Calculated properties

trigonal Co2 Pt3 Ti4 in P-3m1, trigonal by r²SCAN + spin-orbit coupling => magnetocrystalline anisotropy K 0.19 MJ/m³, magnetocrystalline anisotropy (MCA) 0.078 meV per magnetic atom
Pt3Sn(111)/sinoite-type disilicon dinitride oxide (110) by r²SCAN+rVV10 (remark: this method failed its lab check) => contact angle (CA) 59 degrees
cubic Ir1 Mg1 Y4 in F-43m, cubic by DFT (r2SCAN) => magnitude of e²qQ/h at the Ir site 574 MHz, position of the highest-frequency peak in the iridium NQR spectrum 287 MHz
LaRuIrP2 in I-4m2 by DFT (r2SCAN) => EFG V_zz (Ru) 0.89 ×10²¹ V/m²
orthorhombic S4 Sr1 Y2 in Cmcm, orthorhombic, hole transport by r²SCAN + spin-orbit coupling => thermopower at 300 K for a doping level of 1e+21 cm⁻³ 56 uV/K
V3WIr4 in Cmmm by DFT (r2SCAN) => η_Q(W) 0.12
a-Hf0.1667Si0.1667O0.6667, Ni substitutional on Hf, average over sites by hybrid DFT (HSE06) (remark: this method missed its lab check; a learned potential made the glass) => vertical charge transition level above the VBM, charge -2 to -1 0.66 eV, vertical (Franck–Condon) -2 → -1 transition level below the CBM 5.29 eV, vertical charge transition level above the VBM, charge -3 to -2 3.73 eV, vertical (Franck–Condon) -3 → -2 transition level below the CBM 2.21 eV
C30H24Cl6N4O8Zn2 in P-1 by r²SCAN+rVV10 shifted to the HSE06 gap => direct absorption onset at α = 10 μm⁻¹ 3.04 eV
rhombohedral Ba3 Bi2 S4 Te2 in R-3m, rhombohedral by r²SCAN + spin-orbit coupling (remark: The undoped crystal's own electrons and holes change the coefficient by 10 μV/K or more up to 10¹⁸ per cm³ at 300 K, up to 10¹⁹ at 600 K and up to 10²⁰ at 900 K, and the second set's often at heavier doping and lower temperature too. Those values, of which some even have their sign reversed, hang on the gap, and on giving electrons and holes the same relaxation time. r2SCAN usually makes a gap too narrow. HSE06 gives these bands a gap of 0.33 eV) => σ_c/τ (undoped, 300 K) 0.00019 ×10¹⁸ per Ω m s, σ_c/τ (undoped, 600 K) 0.0013 ×10¹⁸ per Ω m s, σ_c/τ (undoped, 900 K) 0.0022 ×10¹⁸ per Ω m s
trigonal Ir1 Mn1 O6 Sr1 in P312, trigonal, 193Ir Mössbauer effect by DFT (r2SCAN) => Mössbauer quadrupole splitting of iridium 1.48 mm/s, EFG V_zz (Ir) 9.61 ×10²¹ V/m², η_Q(Ir) 0.00
tetragonal Au1 Ga2 Ir1 La1 in P4/nmm, tetragonal by DFT (r2SCAN) => magnitude of e²qQ/h at the Ir site 145 MHz, position of the highest-frequency peak in the iridium NQR spectrum 72.5 MHz, EFG V_zz (Au) 1.28 ×10²¹ V/m², η_Q(Au) 0.00, magnitude of e²qQ/h at the Au site 16.9 MHz, position of the highest-frequency peak in the gold NQR spectrum 8.43 MHz
germanium/GaP0.5625Sb0.4375 heterostructure on a (110) Ge substrate by HSE06 + spin-orbit coupling (remark: this method failed a lab check: barrier for electrons) => conduction band offset of GaP0.5625Sb0.4375 with respect to Ge 0.285 eV
orthorhombic Au1 Ti5 Zn4 in Pmmm, orthorhombic by DFT (r2SCAN) => Ti 3d PDOS at E_F (states/eV/Ti atom) 0.79, Au 5d PDOS at E_F (states/eV/Au atom) 0.11, Zn 3d PDOS at E_F (states/eV/Zn atom) 0.014
ScInSe2 in R3m, F on Se's site, site 3a at 0 0 0.4 by hybrid DFT (HSE06) => (+1/-1) transition level above the valence band 0.17 eV, (+1/-1) transition level below the conduction band 0.23 eV
tetragonal K1 Mn1 Sb1 in P4/nmm, tetragonal by r²SCAN + spin-orbit coupling => orbital moment of Mn for c-axis magnetisation 0.034 μ_B, Mn orbital magnetic moment (spin quantization axis along a) 0.024 μ_B
Cd3Zn2TeSe4 in Imm2 by r²SCAN+rVV10 => u_rms(Te) along a at 298 K 0.144 angstrom, √⟨u_b²⟩ of Te at 298 K 0.122 angstrom, rms vibrational amplitude of tellurium in the c direction at 298 K 0.146 angstrom, u_rms(Se) along a at 298 K 0.117 angstrom, √⟨u_b²⟩ of Se at 298 K 0.114 angstrom, rms vibrational amplitude of selenium in the c direction at 298 K 0.122 angstrom
monoclinic Cu1 Ir2 Zn1 in C2/m, monoclinic by DFT (r2SCAN) => EFG V_zz (Ir) 6.67 ×10²¹ V/m², η_Q(Ir) 0.05, magnitude of e²qQ/h at the Ir site 132 MHz, position of the highest-frequency peak in the iridium NQR spectrum 65.8 MHz
tetragonal Fe2 Ni1 Pt1 in I-4m2, tetragonal by r²SCAN + spin-orbit coupling => magnetocrystalline anisotropy K 1.34 MJ/m³, magnetocrystalline anisotropy (MCA) 0.14 meV per magnetic atom, μ₀H_a 2.0 T, magnetic hardness parameter κ 0.77, theoretical maximum energy product 565 kJ/m³
rhombohedral Au1 Pd2 Sc4 Zn1 in R-3m, rhombohedral, 197Au Mössbauer effect by DFT (r2SCAN) => Mössbauer quadrupole splitting of gold 0.14 mm/s, EFG V_zz (Au) 1.32 ×10²¹ V/m², η_Q(Au) 0.00
2D heterostructure BiClTe/MgPSe3 by HSE06 with a spin-orbit shift => calculated band gap of MgPSe3 3.039 eV, calculated band gap of BiClTe 1.337 eV
delafossite copper indium oxide in R-3m, rhombohedral by GW (G0W0@r²SCAN) => calculated direct band gap 2.56 eV, calculated band gap with SOC 1.77 eV, calculated E_g^dir (with SOC) 2.52 eV
KF5 in P-1 by DFT (r2SCAN) => energy above hull (E_hull) 32 meV per atom, E_coh 1.91 eV atom⁻¹, density 2.36 g/cc
hexagonal K2 O3 Rh1 in P6_3/mcm, hexagonal by r²SCAN shifted to the HSE06 gap => calculated excess of the optical onset over the energy gap 0.01 eV, direct absorption onset at α = 10 μm⁻¹ 1.67 eV, ideal PCE at 0.5 μm absorber thickness (direct transitions only) 29.4 %
monoclinic lithium iron(III) diphosphate (LiFeP2O7) in P2_1, monoclinic by r²SCAN+U => u_rms(Li) along a at 298 K 0.123 angstrom, √⟨u_b²⟩ of Li at 298 K 0.110 angstrom, rms vibrational amplitude of lithium in the c direction at 298 K 0.122 angstrom, u_rms(Fe) along a at 298 K 0.071 angstrom, √⟨u_b²⟩ of Fe at 298 K 0.069 angstrom, rms vibrational amplitude of iron in the c direction at 298 K 0.073 angstrom
Cs2PdHg2H4 in I4/mmm by DFT (r2SCAN) => EFG V_zz (Hg) -44.8 ×10²¹ V/m², η_Q(Hg) 0.00
orthorhombic Pt1 Yb1 Zn1 in Pnma, orthorhombic by DFT (r2SCAN) => EFG V_zz (Pt) 16.6 ×10²¹ V/m², η_Q(Pt) 0.71
orthorhombic Fe1 Pd3 in Imm2, orthorhombic by r²SCAN + spin-orbit coupling => Fe orbital magnetic moment (spin quantization axis along a) 0.057 μ_B, Fe orbital magnetic moment (spin quantization axis along b) 0.063 μ_B
α-quartz silicon dioxide, Al-C pair (Al_Si–C_O) by hybrid DFT (HSE06) (remark: Al_Si–C_O(-1) is lower with its parts further apart) => (-1/-2) double acceptor level above the valence band 6.08 eV, (-1/-2) double acceptor level below the conduction band 1.73 eV
rhombohedral As6 O24 Sr1 Zr4 in R-3, rhombohedral, for T = 300 K by DFT (r2SCAN) => a-axis lattice thermal conductivity 1.0 W m-1 K-1, κ_L,b 1.0 W m-1 K-1, κ_ph ∥ c 1.1 W m-1 K-1
Rb3Pa2S5Br2 in I4/mmm by r²SCAN+rVV10 => unsigned on-site spin magnetic moment (Pa, w/ SOC) 0.39 μ_B
Y3Al5O12 garnet, Ta substitutional on Al, 16a site, fractional coordinates 0, 0, 0, growth limit where the defect forms most readily by r²SCAN with HSE06 band edges => formation energy (E_F = E_g/2) -1.17 eV
La2RuAuN in P4/mmm, 197Au Mössbauer spectrum by DFT (r2SCAN) => Mössbauer quadrupole splitting of gold -0.38 mm/s, EFG V_zz (Au) -3.57 ×10²¹ V/m², η_Q(Au) 0.00